Calculated properties

Heusler Ni2ZnGe | r²SCAN | germanium 4p occupation number per atom: 3.5 | band center ε_4p − EF of occupied Ge states: -4.87 eV
BaNbTeO6 (No. 163) | r²SCAN | volume per atom: 16.1 Å³ per atom
La2AcPuO8 (No. 10) | r²SCAN | effective density of states in the valence band at 300 K: 9.7e+19 cm^-3 | VB1–VB2 splitting in the spin channel of the VBM: 0.17 eV | absolute energy difference between the majority- and minority-spin VBMs: 0.06 eV
Nb2Co2Al (No. 127) | r²SCAN | nearest-neighbour Nb–Co distance: 2.47 Å | nearest-neighbour Co–Al distance: 2.69 Å
LiAs (No. 14) | r2SCAN shifted to the HSE06 gap | long-wavelength index of refraction: 3.41 | optical permittivity ε_opt: 11.6 | index of refraction n for 589 nm light: 4.18 | birefringence in the long-wavelength limit: 0.056 | optical anisotropy Δn (589 nm): 0.581 | lowest photon energy with direct absorption coefficient α_dir ≥ 1 μm⁻¹: 1.48 eV
Ca6InN5 (No. 193) | r²SCAN | mean atoms-in-molecules (AIM) basin volume for Ca: 14.2 Å3 | mean atoms-in-molecules (AIM) basin volume for In: 23.4 Å3 | mean atoms-in-molecules (AIM) basin volume for N: 22.8 Å3
KNaCeF6 (P-3) | r²SCAN | n-type DOS effective mass: 23 m0 | Nc at 300 K: 2.8e+21 cm^-3 | spacing of the two lowest CBs: 0.00 eV | effective hole mass: 14 m0 | valence band DOS mass: 24 m0 | effective density of states in the valence band at 300 K: 2.9e+21 cm^-3
FeAl2Br8 (No. 12) | r2SCAN+U+rVV10 | nearest-neighbour Al–Br distance: 2.26 Å | nearest-neighbour Fe–Br distance: 2.64 Å
V4Ge2N (No. 55) | r²SCAN | net magnetization: 0.00 μB/atom
LiCaPuF8 (No. 5) | r2SCAN+U | heat of formation: -3.54 eV/atom
Ag2ZnGeTe4 (No. 82) | r2SCAN+rVV10 shifted to the HSE06 gap | long-wavelength index of refraction: 3.25 | optical permittivity ε_opt: 10.5 | index of refraction n for 589 nm light: 2.85 | birefringence in the long-wavelength limit: 0.033 | optical anisotropy Δn (589 nm): 0.268 | lowest photon energy with direct absorption coefficient α_dir ≥ 1 μm⁻¹: 1.03 eV
Cu3AuS2 (No. 1) | HSE06 | theoretical Eg: 1.19 eV
MgFe4B4 (No. 86) | r²SCAN | largest on-site spin moment (sphere-integrated): 1.61 μ_B | energy by which the best altermagnetic configuration is favored over the best non-altermagnetic one: -70 meV per magnetic atom
MgHfRuPt (No. 216) | r²SCAN | intensity reflection coefficient at 450 nm: 40 % | intensity reflection coefficient at 550 nm: 44 % | intensity reflection coefficient at 633 nm: 48 % | intensity reflection coefficient at 650 nm: 51 %
Zn2Fe3RhO8 (No. 166) | GW (G0W0 from r2SCAN) | theoretical Eg: 2.09 eV
Cs2Pu2Cl7 (No. 65) | r2SCAN+U | magnitude of the Pu spin magnetic moment with spin-orbit coupling: 5.03 μ_B | net spin moment with SOC: 10.73 μB per formula unit